Relaxed structures from a DFT study of one Ar atom on free-standing graphene with a trivacancy

They can include metastable forms, forms that only their symmetry keeps from distorting, and reference structures, such as a clean host or a free molecule. Many lattices were held, and may come from another functional. Learned potentials proposed many of the starting structures, and made any amorphous part.

A sheet (1 Ar and 69 C atoms, net moment 1 μB), relaxed in r2SCAN+rVV10:
70
Lattice="14.7365 0 0 -7.3683 12.7622 0 0 0 14" pbc="T T F"
C 4.907 0.113 5.521
C 7.368 0.125 5.523
C 9.828 0.115 5.521
C 2.399 1.366 5.511
C 12.336 1.373 5.511
C 4.905 1.527 5.52
C 9.832 1.527 5.52
C 0.001 1.604 5.492
C 7.369 1.553 5.521
C -1.228 2.189 5.502
C 1.227 2.188 5.502
C 3.644 2.164 5.516
C 11.09 2.167 5.515
C 6.136 2.26 5.52
C 8.598 2.261 5.52
C -1.236 3.634 5.506
C 1.239 3.635 5.507
C 3.673 3.628 5.514
C 11.064 3.63 5.513
C 6.143 3.688 5.518
C 8.594 3.689 5.518
C 0.001 4.334 5.507
C -2.462 4.36 5.511
C 2.461 4.359 5.511
C 4.904 4.383 5.515
C 7.368 4.418 5.517
C 9.831 4.385 5.515
C -2.468 5.792 5.513
C 0.001 5.766 5.511
C 2.471 5.791 5.513
C 4.927 5.836 5.514
C 9.812 5.836 5.514
C 7.369 5.866 5.515
C -3.696 6.532 5.514
C -1.227 6.481 5.513
C 1.228 6.481 5.513
C 3.696 6.531 5.514
C 6.155 6.598 5.514
C 8.581 6.599 5.515
C -1.223 7.904 5.516
C 1.228 7.904 5.516
C -3.699 7.967 5.516
C 3.702 7.966 5.515
C 6.173 8.075 5.514
C 8.567 8.074 5.514
C -2.449 8.623 5.517
C 0.001 8.613 5.518
C 2.451 8.622 5.517
C -4.925 8.733 5.515
C 4.926 8.731 5.515
C 7.369 8.893 5.514
C -2.429 10.038 5.52
C 0.002 10.042 5.521
C 2.434 10.038 5.52
C -4.904 10.166 5.516
C 4.909 10.164 5.516
C 7.371 10.536 5.513
C -3.624 10.745 5.519
C 3.627 10.745 5.519
C -1.211 10.754 5.522
C 1.213 10.755 5.522
C -5.975 11.138 5.514
C 5.983 11.124 5.513
C -3.678 12.146 5.52
C 3.679 12.148 5.52
C -1.223 12.172 5.523
C 1.224 12.173 5.523
C -4.996 12.653 5.516
C 4.988 12.661 5.515
Ar 14.697 0.05 8.508
